non-crystalline Ga2O3, Ga atom (neighbours O at 1.85, 1.86, 1.92 and 1.96 Å; nearest metal Ga at 3.03 Å; 3.26 Å from the defect) at interstitial H (charge +1; as a hydroxyl; nearest metals Ga at 2.4 Å, Ga at 2.5 Å, Ga at 2.8 Å, Ga at 3.0 Å and Ga at 3.1 Å) by LAK ΔSCF on r2SCAN geometries (remark: not checked against measurements; a learned potential made the glass; includes a lasting rearrangement of the glass; without the cell's charged background, about 0.2 eV higher per unit of positive charge) → XPS chemical shift ΔE_b of the Ga 2p level relative to its mean in the defect-free film 0.36 eV